At the r²SCAN level, titanium substituted for silicon at the (011) twin boundary in MnP-structured NiSi (1.51 solute atoms/nm²) (remark: not checked against measurements; the solute's site lies off the boundary plane) shows an E_seg at the most stable site vs. the same site type in bulk NiSi (negative if bound) of 0.05 eV.